Calculated properties

With RPBE + Boltzmann transport with electron-phonon scattering, we obtain for Hg3 Tl1 in Pm3̄m, no. 221 (remark: the same calculation in r2SCAN missed its lab check; the phonons aren't converged) a phonon-limited resistivity at 295 K of 71.8 μΩ cm and an electron mean free path at 295 K, as ρλ over the phonon-limited resistivity of 2.42 nm.
With ωB97M(2) with measured sublimation enthalpies and rev-vdW-DF2's formation energy of the solid, we obtain for the reaction 2 Ru(chd)(CO)3(g) + 3 SiH3N(CH3)2(g) → Ru2Si3(s) + 2 C6H6(g) + 3 CH3NCH2(g) + 6 CO(g) + 8 H2(g) (chd: 1,3-cyclohexadiene) (remark: the same calculation in ωB97M-V missed its lab check) a reaction enthalpy at 298 K of 4.69 eV.
Calculations on the reaction Ru(tmm)(CO)3 → Ru(tmm)(CO)2* + CO (Ru(tmm)(CO)3 = tricarbonyl(trimethylenemethane)ruthenium) at a full inhibitor layer of acetic acid (bound by AcOH + NH2* → C2H3O2* + NH3; 4.3 per nm²) on amorphous Si₃N₄ with surface densities of 4.3 NH₂ and 4.3 NH per nm² (lateral cell area 1.16 nm², under 10 Pa of gas) with transition-state theory on r²SCAN+rVV10 (remark: not checked against measurements; a spectator ligand has slipped on or left its metal; from a constrained structure, not a true saddle; its edge-sharing tetrahedra may be unusually reactive; one patch of a glass that a learned potential made; the constraint may raise the top; the slab has a lower form; the true top may be higher; with estimated vibrations) yield a log10 of the prefactor of the reaction from the adsorbed state in s⁻¹ (250 °C) of 13.5 and a log10 of the rate constant of the reaction from the adsorbed state in s⁻¹ (250 °C) of -8.9.
With harmonic transition-state theory on RPBE//rev-vdW-DF2, we obtain for the reaction chain-C6* → 2 CCC* on Ni-terminated δ-Ni2Si(100) (axes b < a < c) (chain-C6: a chain of bare carbon atoms) (remark: the surface itself rearranges; a much lower path may exist) a log10 of the forward rate constant in s⁻¹ (200 °C) of -11.9, a log10 of the forward rate constant in s⁻¹ (300 °C) of -7.7, a log10 of the forward rate constant in s⁻¹ (400 °C) of -4.8 and a log10 of the backward rate constant in s⁻¹ (300 °C, per site at unit coverages) of 3.6.
Calculations on N-covered Cu(111) at a coverage of 4.6 N atoms/nm², starting from the clean surface (0.66 nm² surface cell) with r²SCAN+rVV10 (remark: a rebuilt layer, which a real surface needn't reach; from a provisional projection) yield a mean N-Cu ICOHP (added N bonded to 4 Cu) of -3.06 eV and a mean N-Cu bond order ICOBI (added N bonded to 4 Cu) of 0.39.
With ωB97M-V/SMD//B3LYP-D4, we obtain for nucleophilic attack by F⁻(aq) on the SiON model cluster Si(NHSiH₃)(OSiH₃)(OH)-NHSiH₃ with rupture of the Si–N bond (3 additional explicit water molecules, 1 M etchant, associative mechanism) (remark: this method missed its lab check) an electronic energy of the reactant complex relative to the separated reactants of -53.6 kJ/mol, an electronic energy of the first transition state relative to the separated reactants (Si-F forms) of -32.1 kJ/mol, an electronic energy of the first intermediate relative to the separated reactants (adduct) of -67.1 kJ/mol, an electronic energy of the second transition state relative to the separated reactants (H transfer) of -12.2 kJ/mol, an electronic energy of the second intermediate relative to the separated reactants (adduct) of -20.7 kJ/mol and an electronic energy of the third transition state relative to the separated reactants (Si-N breaks and H transfer) of -12.0 kJ/mol.
Calculations on Ge-doped antipolar orthorhombic Pbca Hf₀.₅Zr₀.₅O₂ with 6.25% of the cation sites occupied by Ge (epitaxially strained to the (001) plane of the polar phase at -1% biaxial strain, in its own lowest-energy orientation, single Hf₁₅Zr₁₅Ge₂O₆₄ SQS) with LDA (remark: not checked against measurements) yield an energy relative to the polar Pca21 film of -4.6 meV per formula unit.
Calculations on *CH₃N(C)CH₂CH₂NC → *CH₃N(C)CH₂CHNC + *H on the Al/Co-terminated CoAl(110) facet with optB88-vdW//rev-vdW-DF2 (remark: not checked against measurements) yield a reaction energy (each species adsorbed separately) of 0.11 eV.
Calculations on the P-H pair (P_Si–Hᵢ) in sinoite (Si₂N₂O) (charge -2, atom: N with 1 H at 1.08 Å and 2 Si at 1.68 to 1.69 Å, 1.1 Å from the defect) with r2SCAN yield a Bader charge of N (ground state) of -2.10 e and a change in the Bader charge of N (from the perfect crystal) of 0.21 e.
With LDA, we obtain for a rutile (100) TiO₂/ZrO₂ SL (1 and 1 cation planes in turn, stress-free, space group Cmc21, the ideal rutile cell's axes) (remark: not checked against measurements; undoped rutile TiO2 comes out much too soft) a mean polar displacement of Ti along a of 0.000 Å, a mean polar displacement of Ti along b of 0.000 Å and a mean polar displacement of Ti along c of 0.212 Å.
Calculations on an In atom (in C2H6InO3; bonded to 2 O and C, and to 2 O of the surface) of the adsorbed product of the step O-InMe2* + O3 → O-InMe(OOOMe)* (earlier: InMe3 binds at O-H and loses Me as CH4) on α-cristobalite SiO₂(101) surface with 4.9 single silanol groups per nm² (adsorption density 0.61 nm⁻²) with PBEsol ΔSCF on r²SCAN+rVV10 geometries (remark: not checked against measurements; the product may have lower forms) yield a core-level In 3d5/2 binding-energy shift (relative to In bonded to 3 C in gaseous InMe3) of 0.39 eV.
Calculations on CH₂OH_ads → CHOH_ads + H_ads on aluminum-terminated RuAl(100) with optB88-vdW//rev-vdW-DF2 (remark: not checked against measurements) yield a reaction energy (each species adsorbed separately) of 1.11 eV.
Calculations on a free-standing (001) slab of polar orthorhombic (Pca21) HfO₂ with 6 cation layers (polar axis ∥ c, 1×2 cell (52 Å²), OH⁻ adsorption on the (+) face and H⁺ adsorption on the (−) face, 2 each per cell) with LDA on r²SCAN+rVV10 geometries (remark: not checked against measurements; rough, as the bare film leaves this phase) yield an energy change from the bare film (per pair of charges put on the faces, taking up H2O, negative if favorable) of -1.625 eV.
With RPBE, we obtain for Al self-interstitial diffusion along the Σ5(310)[001] symmetric tilt grain boundary of CsCl-type RhAl (remark: not checked against measurements) a migration barrier (along [001]) of 1.15 eV.
With r2SCAN, we obtain for a Zn atom (bonded to 5 O; 3.92 Å from the defect) at an O vacancy holding one H (charge -1; as H on metal; the missing O was bonded to 1 In and 3 Zn; nearest metals Zn at 1.8 Å, Zn at 2.2 Å, In at 2.3 Å, Zn at 2.5 Å and Zn at 3.1 Å) in non-crystalline In-Zn oxide of metal composition In:Zn = 1:5 (remark: such values missed their lab check; a learned potential made the glass; it may ionize in a larger cell; metals trap two of the electrons, and in HSE06 such forms are almost never as stable as charge +1) a quadrupole coupling C_Q of ⁶⁷Zn of 31.0 MHz and a field-gradient asymmetry η of 0.36.
With PBE0-D3(BJ), we obtain for gaseous AlMe3(NCMe) (NCMe: acetonitrile) a Al-C distance (centre to ligand) of 1.977 Å, a Al-N distance (centre to ligand) of 2.058 Å, an intrinsic atomic orbital charge on the central Al of 1.07 e and a Bader charge on the central Al of 2.36 e.
Calculations on an adsorbed hydrogen atom on a rhodium (111) surface already bearing 1.9 acetylacetonate groups per square nanometer (1.57 nm² cell, acac: acetylacetonate) with RPBE//rev-vdW-DF2 (remark: the same calculation in rev-vdW-DF2 missed its lab check on clean surfaces) yield a formation energy (against H2(g)) of -0.30 eV.
With RPBE//rev-vdW-DF2, we obtain for the reaction MoO(NH3)(OH)* → MoO(NH2)(OH)* + H* on Mo/N-terminated β-Mo2N(001) (remark: the barrier may be too low, as DFT didn't follow the whole path) an activation barrier from the adsorbed reactant of 1.14 eV.
Calculations on N-site Mn (MnN) in N1 Ta2 in P3̄1m, no. 162 (lowest-energy inequivalent site) with RPBE on r²SCAN geometries (remark: not checked against measurements) yield a solution energy (against bulk Mn and N2) of 6.01 eV.
With harmonic transition-state theory on optB88-vdW//rev-vdW-DF2, we obtain for MoO₂F₂_ads + Si(CH₃)₃_ads → MoO₂F_ads + SiF(CH₃)₃_ads over Mo(110) (remark: the same calculation in rev-vdW-DF2 missed its lab check on barriers; a lower minimum lies just before the saddle; only an estimate, as no saddle converged; further bonds break past the saddle) a log10 of the forward rate constant in s⁻¹ (200 °C, per site at unit coverages) of -2.2, a log10 of the forward rate constant in s⁻¹ (300 °C, per site at unit coverages) of 0.6 and a log10 of the forward rate constant in s⁻¹ (400 °C, per site at unit coverages) of 2.6.
Calculations on the reaction SiMe3Cl → SiC3H9* + Cl* (SiMe3Cl = chlorotrimethylsilane) on amorphous Al2O3 with 7.2 OH per nm² (1.11 nm² cell) with r²SCAN+rVV10 (remark: one patch of a glass that a learned potential made; the slab has a lower form) yield a Si-O distance at the transition state (a bond that the reaction forms) of 2.02 Å, a Si-Cl distance at the transition state (a bond that the reaction breaks) of 2.35 Å and a lower bound on the transition state's imaginary frequency of 93 cm-1.
Calculations on the reaction Mo(NMe2)4 → C8H23MoN4* + H* (by C-H scission; Mo(NMe2)4 = tetrakis(dimethylamido)molybdenum) at a full inhibitor layer of butanethiol (bound by BuSH → C4H9* + S* + ½ H2; 2.7 per nm²), less one molecule per cell, on W(110) (clean surface) (lateral cell area 1.48 nm², under 10 Pa of gas) with transition-state theory on r²SCAN+rVV10 (remark: not checked against measurements; an unconfirmed saddle; assumes that the H is carried off; with estimated vibrations) yield a log10 of the net rate per site in s⁻¹, ignoring competing reactions (150 °C) of -0.1, a log10 of the net rate per site in s⁻¹, ignoring competing reactions (250 °C) of -1.2 and a log10 of the net rate per site in s⁻¹, ignoring competing reactions (350 °C) of -2.0.
Calculations on the reaction Ru(dmbd)(CO)2* + H2 → RuH(CO)2(dmbd·H)* (and then RuC8H12O2 leaves to the gas) on amorphous TiO2 with 4.1 OH per nm², carrying the product of Ru(dmbd)(CO)3 → Ru(dmbd)(CO)2* + CO (1.46 nm² cell, gas at 10 Pa) with transition-state theory on HSE06-D3(BJ)//r²SCAN+rVV10 (remark: not checked against measurements; a lower path may exist; an upper limit; one patch of a glass that a learned potential made; the saddle may be that of another motion) yield a log10 of the net rate per site in s⁻¹, ignoring competing reactions (150 °C) of -3.1, a log10 of the net rate per site in s⁻¹, ignoring competing reactions (250 °C) of -1.4, a log10 of the net rate per site in s⁻¹, ignoring competing reactions (350 °C) of -0.3 and a log10 of the net rate per site in s⁻¹, ignoring competing reactions (450 °C) of 0.6.
Calculations on Va_B-mediated Si_B diffusion in c-BN (path: the lowest for long-range travel, charge -2) with PBEsol (remark: not checked against measurements) yield a migration barrier of 3.60 eV, a migration volume (positive if pressure raises the barrier) of 0.7 Å³, a slope of the migration barrier with tensile biaxial strain in the (001) plane (minimum over orientations) of -122 meV/%, a slope of the migration barrier with tensile biaxial strain in the (001) plane (maximum over orientations) of 145 meV/%, a slope of the migration barrier with tensile strain under uniaxial stress along [110] (minimum over orientations) of -62 meV/% and a slope of the migration barrier with tensile strain under uniaxial stress along [110] (maximum over orientations) of 77 meV/%.